Calculated properties

A surface Zr atom (bonded to 6 O, and to S of the adsorbate; 1.2 Å below the adsorbate-free surface's top heavy atom) beside reacted HexSH (split into C6H13S (on Zr) and H (on O)) on hydroxylated monoclinic ZrO2(-111), with 4.5 bridging OH per nm² (coverage 0.75 per nm²) was studied in HSE06 ΔSCF on r2SCAN+rVV10 geometries (remark: its lab check passed, but had no case like this; its calibration, in a metal, may not carry over; other products may be lower; less sure for a transition metal in a compound), where its Zr 3d5/2 XPS peak position on a binding-energy scale zeroed at the adsorbate-free surface's vacuum level and calibrated with one measured line equals 186.06 eV.
The reaction HCOOH → O2CH* + H* (by O-H scission, opening one of the surface's Si-N bonds) on non-crystalline Si3N4 with 4.3 surface NH2 and 4.3 surface NH per square nanometer (supercell area 1.16 nm², p_gas = 10 Pa) was studied in transition-state theory on r2SCAN+rVV10 (remark: this method missed its lab check on sticking probabilities; its edge-sharing tetrahedra may be unusually reactive; one patch of a glass that a learned potential made; the product can fall back, so it assumes a further step that takes 1 s; the saddle may be that of another motion; the slab has a lower form; with estimated vibrations), where its log10 of the net turnover frequency in s⁻¹ at 150 °C, neglecting competing reactions equals -2.4, its log10 of the net turnover frequency in s⁻¹ at 250 °C, neglecting competing reactions equals -4.5, its log10 of the net turnover frequency in s⁻¹ at 350 °C, neglecting competing reactions equals -5.9 and its log10 of the net turnover frequency in s⁻¹ at 450 °C, neglecting competing reactions equals -6.9.
a 5-layer stack of WSe2 in AbA BcB AbA CaC AcA stacking (sites lettered from the bottom, anions in capitals) was studied in rev-vdW-DF2 with spin-orbit coupling (remark: not checked against measurements), where its conduction band edge Ec at 0.56 of the Γ–K distance from the zone center, relative to the vacuum level on the upper side equals -4.075 eV, its contribution of layer 1 from the bottom to the conduction band minimum equals 5 %, its contribution of layer 2 from the bottom to the conduction band minimum equals 12 %, its contribution of layer 3 from the bottom to the conduction band minimum equals 30 %, its contribution of layer 4 from the bottom to the conduction band minimum equals 42 % and its contribution of layer 5 from the bottom to the conduction band minimum equals 10 %.
CH3O* → HCHO* + H* on Mo(110) was studied in r2SCAN+rVV10//rev-vdW-DF2 (remark: the same calculation in rev-vdW-DF2 missed its lab check), where its transition-state energy relative to the adsorbed reactant equals 0.88 eV.